DFT results

crystal  symmetry  theory  bulk modulus [GPa]  experimental value
LaFe2Sn  P63/mmc  PBEsol  83  -
β-HgS  F-43m  r2SCAN+D3(BJ)  61  HgS (α (cinnabar), P3121): bulk modulus 19.4 GPa (298 K)